Formula & Symmetry & System & Theory & Result \\
\hline
MoMnFeZn & F-43m, #216 & -4.5% isotropic strain within the (001) plane & CHGNet 0.3.0 (machine-learned potential) & V/N 13 Å³/atom \\
CrTiSiC3 & P3m1, #156 & - & LAK & heat of formation 0.1 eV/atom \\
Be3Zn3Se5Te & P3m1, #156 & - & SevenNet-0 (machine-learned potential) & V/N 21 Å³/atom \\
Ni5CdAs & P4/mmm, #123 & - & PET-OMat-S (machine-learned potential) & V/N 13 Å³/atom \\